DFT results

Q: What does PBE+D3(BJ) give for MoReS3Se (Pm) ((001) in-plane biaxial strain of +3%)?
A: The DOS near EF (about ±0.4 eV) is 0.456 states/eV per atom, the strain energy is 15.00 meV/atom and the avg. in-plane stress (+ = tension) is 4.264 GPa.

Q: What does PBE give for Ag5F6Li (P-3m1) ((0001) in-plane biaxial strain of -3%)?
A: The DOS near EF (about ±0.4 eV) is 0.069 states/eV per atom, the strain energy is 5.568 meV/atom and the avg. in-plane stress (+ = tension) is -1.969 GPa.